First-principles data

[r2SCAN+rVV10] stack of MoS2, MoS2 and WS2 (bottom to top) in AbA BcB CbC stacking, sites lettered from the bottom, anions in capitals, strained to a common lattice (remark: not checked against measurements): electron transfer upward from layer 1 to layer 2 = 1.70 ×10¹² cm⁻², electron transfer upward from layer 2 to layer 3 = -0.88 ×10¹² cm⁻²
[r2SCAN+rVV10] MoSe₂–WSe₂–MoSe₂ trilayer slab with atomic planes in the sequence AbA BcB CaC from bottom to top, sites lettered from the bottom, anions in capitals, strained to a common lattice (remark: not checked against measurements): electron transfer upward from layer 1 to layer 2 = 0.31 ×10¹² cm⁻², electron transfer upward from layer 2 to layer 3 = 2.57 ×10¹² cm⁻²